| compound | space group | case | method | remark | ΔH_f [eV/atom] |
|---|---|---|---|---|---|
| hexagonal ordered Ta₀.₅Nb₀.₅S₂ | #187 | 1/1 SL | rVV10 | - | -1.16 |
| trigonal ordered Na₀.₅Li₀.₅ScS₂ | #156 | 3/3 SL | r²SCAN | - | -2.01 |
| orthorhombic LaCeAu₂Sb₂Bi₂ | #25 | 1/1 SL | MACE-MPA-0 (machine-learned potential) | - | -0.67 |
| orthorhombic MgIrRuCoC | #25 | 2/2 SL | GGA-PBEsol | - | -0.04 |
| tetragonal Hf₃Ru₂Ir | #123 | - | optB88-vdW | doubtful: it includes the strain energy of another functional's geometry | -0.87 |
| orthorhombic Ti₂CdAu | #25 | 3/3 SL | GGA-PBEsol | - | -0.25 |
| La2AgAuIn6 | P4mm | 2 + 2 superlattice | LDA | doubtful: it includes the strain energy of another functional's geometry | -0.46 |
| rhombohedral NbMoSe₄ | #160 | 1/1 SL | rSCAN | doubtful: it includes the strain energy of another functional's geometry | -0.86 |